{"compound": "In6SbAs2P3", "space_group": "P31m", "system": "(0001) biaxial strain, ε = -1%", "method": "GGA-PBE", "lattice strain perpendicular to the (0001) planes [%]": 0.521}
{"compound": "WMoS3Se", "space_group": "P3m1", "system": "(0001) biaxial strain, ε = -3%", "method": "PBE+D3(BJ)", "lattice strain perpendicular to the (0001) planes [%]": 1.071}
{"compound": "WMoSi2C4", "space_group": "P3m1", "system": "(0001) biaxial strain, ε = +0.5%", "method": "GGA-PBEsol", "lattice strain perpendicular to the (0001) planes [%]": -0.306}
{"compound": "W3MoS8 (tungsten molybdenum sulfide)", "space_group": "P-6m2", "system": "(0001) biaxial strain, ε = -1.2%", "method": "PBE+D3(BJ)", "lattice strain perpendicular to the (0001) planes [%]": 0.407}
{"compound": "ZrTaNb2N4 (zirconium tantalum niobium nitride)", "space_group": "P3m1", "system": "(0001) biaxial strain, ε = -1.2%", "method": "r²SCAN", "lattice strain perpendicular to the (0001) planes [%]": 0.564}
{"compound": "AlIn2GaO6", "space_group": "R3", "system": "-3% biaxial strain in the (0001) plane", "method": "GGA-PBE", "lattice strain perpendicular to the (0001) planes [%]": 2.582}
{"compound": "Ta3Nb3CN2", "space_group": "P3m1", "system": "(0001) biaxial strain, ε = -0.75%", "method": "GGA-PBEsol", "lattice strain perpendicular to the (0001) planes [%]": 0.630}
{"compound": "CdI2-type platinum diselenide", "system": "(0001) biaxial strain, ε = +0.75%", "method": "PBE+D3(BJ)", "lattice strain perpendicular to the (0001) planes [%]": -1.015}
{"compound": "AgIn intermetallic", "space_group": "P-6m2", "system": "(0001) biaxial strain, ε = +1.5%", "method": "GGA-PBEsol", "lattice strain perpendicular to the (0001) planes [%]": -1.125}
{"compound": "Zr6CN3", "space_group": "R3", "system": "-3% biaxial strain in the (0001) plane", "method": "r²SCAN", "lattice strain perpendicular to the (0001) planes [%]": 2.042}
{"compound": "3R-tungsten disulphide", "space_group": "R3m", "system": "(0001) biaxial strain, ε = -2.4%", "method": "PBE+D3(BJ)", "lattice strain perpendicular to the (0001) planes [%]": 1.220}
{"compound": "MgZn3O4 (magnesium zinc oxide)", "space_group": "P3m1", "system": "(0001) biaxial strain, ε = -2%", "method": "r²SCAN", "lattice strain perpendicular to the (0001) planes [%]": 1.994}